DFT results

We ran GGA-PBEsol on the orthorhombic ordered InAs0.5Sb0.5(110) surface [Pmc2_1] (7.7 Å film) and found that its surface energy is 0.41 J/m2.

When monoclinic InHg2Se [C2/m] is calculated with GGA-PBEsol, the volume is 27.3 Å³/atom.

We ran GGA-PBEsol on a neutral strontium self-interstitial in cubic Al4YSr [F-43m] (24-atom cell) and found that its density of states within about 0.4 eV of the Fermi level is 0.458 states/eV per atom.

We ran LDA on BaSO4 [Pnma] (remark: doubtful: it includes the strain energy of another functional's geometry) and found that its formation energy is -2.65 eV/atom. Experiment gives BaSO4 (Pnma) a formation enthalpy of -1473.2 kJ/mol (298 K).